DFT results

hexagonal TiReS2Se2 in P-6m2, -2.25% biaxial strain in the (0001) plane by LAK (remark: doubtful) → highest spin moment of any atom 0.768 Bohr magnetons
cubic Ta3Ni20B6 in Fm-3m by DFT (PBE) → highest spin moment of any atom 0.000 Bohr magnetons
triclinic La2FeSiO6 in P-1 by HSEsol (remark: not the ground state) → highest spin moment of any atom 3.402 Bohr magnetons
monoclinic CdMnO2 in C2/m, +1.6% uniaxial strain along [100] by PBE+U → highest spin moment of any atom 4.516 Bohr magnetons
orthorhombic perovskite YCoO3 by PBE+U → highest spin moment of any atom 0.000 Bohr magnetons
rhombohedral K4CrPtF12 in R-3m, +1.5% biaxial strain in the (0001) plane by DFT (PBE) → highest spin moment of any atom 1.605 Bohr magnetons, elastic strain energy 0.608 meV atom⁻¹, mean in-plane normal stress in the tension-positive convention 0.374 GPa
spinel NiFeAlO4 in Imma by PBE+U → highest spin moment of any atom 4.290 Bohr magnetons
trigonal NiCu3Al6 in P3m1 by DFT (PBE) → highest spin moment of any atom 0.000 Bohr magnetons